Calculated properties

According to GGA-PBEsol, a neutral V_Be center in BeCu2Cl4 in I-42m, tetragonal (35-atom cell, from the pure elements) has a formation energy E_f of 2.98 eV.

At the optB88-vdW level, the (100) surface of SrMg2Rh2 in P4/mbm (3.9 Å film) shows an electronic DOS in a window of about ±0.2 eV centered on the Fermi energy of 0.369 states/eV per atom.

According to GAM, Sc3Hf2N4 in C2/m, monoclinic has an electronic DOS in a window of about ±0.4 eV centered on the Fermi energy of 0.350 states/eV per atom.

At the DFT-LDA level, the (110) surface plane of Co4NiAl5 in P4/mmm, tetragonal (8.0 Å film) (remark: doubtful: it includes the strain energy of another functional's geometry) shows an E_surf of 2.43 J/m².